DFT results

Ta2AlC in P63/mmc, Si migration by the vacancy mechanism, on Al's site, paired with a vacancy of Al by r2SCAN (remark: not checked against measurements; activation energies built on it missed their lab check) => migration barrier (within the (001) plane) 0.74 eV, top of the highest hop in which the guest moves (above the lowest guest-vacancy pair) 0.46 eV
diffusion of the interstitial F in bulk Al3Sc by r2SCAN (remark: this method missed its lab check) => migration barrier 0.59 eV
V2N in P-31m, Y migration by the vacancy mechanism, on V's site, paired with a vacancy of V by r2SCAN (remark: not checked against measurements; activation energies built on it missed their lab check) => migration barrier (along [001]) 3.26 eV, upper bound on the migration barrier (in all three dimensions) 3.38 eV, top of the highest hop in which the guest moves (above the lowest guest-vacancy pair) 1.70 eV
VN in #187, Bi diffusing by the vacancy mechanism, on N's site, paired with a vacancy of N by RPBE on r²SCAN geometries (remark: not checked against measurements; a structure wasn't relaxed in its final electronic state; an upper bound; activation energies built on it missed their lab check) => migration barrier (in all three dimensions) 3.89 eV, top of the highest hop in which the guest moves (above the lowest guest-vacancy pair) 1.53 eV
ZrSiO4 in I41/amd, Hf migration by the interstitial mechanism, path: the lowest for long-range travel along one line, charge +4 by PBEsol (remark: not checked against measurements) => migration barrier 1.01 eV, migration volume (positive if pressure raises the barrier) 2.5 Å³, slope of the migration barrier with tensile biaxial strain in the (001) plane -300 meV/%, slope of the migration barrier with tensile strain under uniaxial stress along [100] -142 meV/%
HfB2 in #191, interstitial Li (Li_i) diffusion by optB86b-vdW on r²SCAN geometries (remark: not checked against measurements) => migration barrier (within the (001) plane) 0.79 eV, migration barrier (in all three dimensions) 1.73 eV
MoN in Pnma, Li migration by the interstitial mechanism, axes b < c < a by RPBE on r²SCAN geometries (remark: not checked against measurements; the perfect host can distort, which makes this less sure) => migration barrier (along [010]) 2.60 eV, upper bound on the migration barrier (in all three dimensions) 3.26 eV, solution energy at the highest saddle (against bulk Li) 5.21 eV
IrAl in #221, Rh diffusing by the vacancy mechanism, on Ir's site, paired with a vacancy of Ir by PBEsol on r²SCAN geometries (remark: not checked against measurements; an upper bound; activation energies built on it missed their lab check) => migration barrier (in all three dimensions) 4.83 eV, top of the highest hop in which the guest moves (above the lowest guest-vacancy pair) 4.51 eV
diffusion of the pair of substitutional Ni and a vacancy on Si sites in bulk C11b WSi2 by r2SCAN (remark: not checked against measurements) => migration barrier 0.53 eV
Ta5N6 in P63/mcm, Sc migration by the interstitial mechanism by optB86b-vdW on r²SCAN geometries (remark: not checked against measurements; a lower path may be missing; may be a little too low, as the path may rely on the cell's periodic images) => migration barrier (within the (001) plane) 4.64 eV, upper bound on the migration barrier (in all three dimensions) 6.97 eV, solution energy at the highest saddle (against bulk Sc) 3.00 eV
diffusion of the pair of substitutional B and a vacancy on Si sites along the Σ5 (310)[001] symmetric tilt grain boundary in fluorite CoSi2 by r2SCAN (remark: not checked against measurements; a lower path may exist) => migration barrier (along [001]) 3.09 eV, migration barrier (along [1-30]) 3.20 eV, migration barrier in the easiest direction minus the bulk's 1.68 eV, migration barrier in the easiest direction minus the bulk's, plus the segregation energy -1.03 eV
diffusion of the pair of substitutional Cu and a vacancy on Si sites in bulk tetragonal MoSi2 by RPBE (remark: the same calculation in r2SCAN missed its lab check) => migration barrier 0.49 eV
Ni2Al3 in #164, Re diffusing by the vacancy mechanism, on Al's site, paired with a vacancy of Al by r2SCAN (remark: not checked against measurements; activation energies built on it missed their lab check) => migration barrier (within the (001) plane) 1.47 eV, upper bound on the migration barrier (in all three dimensions) 1.75 eV, top of the highest hop in which the guest moves (above the lowest guest-vacancy pair) 1.47 eV
IrO2 in #136, interstitial Sn (Sn_i) diffusion by PBEsol on r²SCAN geometries (remark: not checked against measurements) => migration barrier (along [001]) 0.82 eV, migration barrier (in all three dimensions) 1.89 eV, solution energy at the highest saddle (against bulk Sn) 5.48 eV, energy of the true interstitial above the lowest form, where it takes a host atom's site 0.00 eV, migration barrier as a true interstitial, never resting on a host atom's site 0.82 eV
zinc-blende ZnS in #216, interstitial Li (Li_i) diffusion, path: the lowest for long-range travel, charge +1 by PBEsol (remark: not checked against measurements) => migration barrier 0.56 eV, migration volume (positive if pressure raises the barrier) 1.5 Å³, slope of the migration barrier with tensile biaxial strain in the (001) plane -6 meV/%, slope of the migration barrier with tensile strain under uniaxial stress along [110] (minimum over orientations) -11 meV/%, slope of the migration barrier with tensile strain under uniaxial stress along [110] (maximum over orientations) 5 meV/%
Ru2Al3 in #139, Pt diffusing by the vacancy mechanism, starting from Pt on Al's site and a vacancy of Al, whose lowest pair has Pt moved to Ru's site by PBEsol on r²SCAN geometries (remark: not checked against measurements; an upper bound; activation energies built on it missed their lab check) => migration barrier (within the (001) plane) 1.44 eV, upper bound on the migration barrier (in all three dimensions) 2.92 eV, top of the highest hop in which the guest moves (above the lowest guest-vacancy pair) 0.59 eV
Cu in #225, Cd diffusing by the vacancy mechanism, on Cu's site, paired with a vacancy of Cu by r2SCAN (remark: not checked against measurements) => migration barrier (in all three dimensions) 0.82 eV, top of the highest hop in which the guest moves (above the lowest guest-vacancy pair) 0.44 eV, solute-vacancy binding energy (positive if they attract) 0.26 eV
TaN in #189, W diffusing by the vacancy mechanism, on Ta's site, paired with a vacancy of Ta by r2SCAN (remark: not checked against measurements; a lower path may be missing; activation energies built on it missed their lab check) => migration barrier (within the (001) plane) 4.41 eV, upper bound on the migration barrier (in all three dimensions) 5.79 eV, top of the highest hop in which the guest moves (above the lowest guest-vacancy pair) 4.37 eV
diffusion of the pair of substitutional Ta and a vacancy on Ni sites along the Σ5 (310)[001] symmetric tilt grain boundary in CsCl-type NiAl by PBEsol (remark: not checked against measurements; a lower path may exist) => migration barrier (along [001]) 2.14 eV, migration barrier (along [1-30]) 4.86 eV, migration barrier in the easiest direction minus the bulk's -0.48 eV, migration barrier in the easiest direction minus the bulk's, plus the segregation energy -2.65 eV
TaB2 in #191, Si diffusing by the vacancy mechanism, on Ta's site, paired with a vacancy of Ta by r2SCAN (remark: not checked against measurements; the ideal crystal is unstable in this method; an upper bound; activation energies built on it missed their lab check) => migration barrier (within the (001) plane) 4.48 eV, upper bound on the migration barrier (in all three dimensions) 6.93 eV, top of the highest hop in which the guest moves (above the lowest guest-vacancy pair) 0.82 eV
Ta4N3 in #139, interstitial Mo (Mo_i) diffusion, vacancy-ordered rock-salt structure by optB86b-vdW on r²SCAN geometries (remark: not checked against measurements; a lower path may be missing) => migration barrier (in all three dimensions) 2.63 eV, solution energy at the highest saddle (against bulk Mo) 10.63 eV
diffusion of the interstitial O along the coincidence interface of tetragonal WSi2(110) with Si-terminated 3C-SiC(111), matched at 4:9 surface cells, rotated by 0.2°, SiC strained by -1.7% and -2.5% by r2SCAN (remark: this method missed its lab check; an idealized interface) => migration barrier (along [-111]) 2.25 eV, migration barrier (in the plane, perpendicular to [-111]) 2.25 eV, migration barrier in the easiest direction minus the bulk's 1.30 eV, migration barrier in the easiest direction minus the bulk's, plus the segregation energy -3.42 eV
TiC in #225, Bi diffusing by the vacancy mechanism, on Ti's site, paired with a vacancy of Ti by RPBE on r²SCAN geometries (remark: not checked against measurements; a lower path may be missing; activation energies built on it missed their lab check) => migration barrier (in all three dimensions) 5.47 eV, top of the highest hop in which the guest moves (above the lowest guest-vacancy pair) 5.47 eV
diffusion of the Si vacancy along the coincidence interface of C54 TiSi2(001) with N-terminated wurtzite AlN(000-1), matched at 4:9 surface cells, rotated by 0.1°, AlN strained by 2.5% and 1.9%, with a the shortest axis and c the longest by PBEsol (remark: the same calculation in r2SCAN missed its lab check; an idealized interface) => migration barrier (along [110]) 1.39 eV, migration barrier (in the plane, perpendicular to [110]) 1.39 eV, migration barrier in the easiest direction minus the bulk's 0.91 eV, migration barrier in the easiest direction minus the bulk's, plus the segregation energy -1.21 eV